Calculated properties

hexagonal Laves phase GdOs2
functional: r2SCAN
modulus of rigidity (G): 47.7 GPa
tensile modulus: 133 GPa

Y2MgGeO6 (Pmc2_1)
functional: r2SCAN
volume per atom: 12.5 Å3/atom

Re2O3 (R-3c)
functional: PBE
volume per atom: 10.6 Å3/atom

Tl2MnS6 (R-3)
functional: r2SCAN
volume per atom: 22.2 Å3/atom

Rb2KInF6 (Fm-3m)
functional: r2SCAN
formation enthalpy: -2.98 eV per atom

Zr2Hg (I4/mmm)
functional: the RPA on formation and cohesion (on PBEsol's orbitals)
remark: from hcp Zr
ΔEf^RPA: -0.23 eV per atom

LiBaP (P-6m2)
functional: r2SCAN+rVV10
formation enthalpy: -1.08 eV per atom

ZnCoSi2O6 (R3)
functional: r2SCAN+U
density: 2.90 g/cm^3
decomposition energy ΔEd (compound minus competing phases): 106 meV per atom

ellisite (Tl3AsS3) (R3m)
functional: an optimally tuned hybrid (PBE-based, with a spin-orbit correction)
theoretical smallest vertical gap minus fundamental gap at the optimally tuned hybrid level: 0.02 eV

BaYb2NiO5 (Immm)
functional: r2SCAN+U
largest atomic magnetic moment: 1.58 Bohr magnetons
magnetic polarization J: 0.00 T
ferromagnetic stabilization energy relative to the lowest competing magnetic order: -73 meV per magnetic atom

WF3 (C2/m)
functional: HSE06+D3
theoretical band gap: 3.62 eV

Y3Ge4 (Cmcm), treated as non-magnetic
functional: PBE
formation enthalpy: -0.81 eV per atom

Na3AlH4I2 (Cmc2_1)
functional: PBE
magnetization M: 0.00 μ_B/atom

AgAuS (P4122)
functional: r2SCAN
magnetization M: 0.00 μ_B/atom

RbCrSnO4 (Pm)
functional: r2SCAN+U
magnetization M: 0.00 μ_B/atom

GdAuSb (P63/mmc)
functional: r2SCAN
density: 10.54 g/cm^3
decomposition energy ΔEd (compound minus competing phases): 2 meV per atom
energy of cohesion: 4.30 eV per atom
DOS at the Fermi level: 0.04 per eV per atom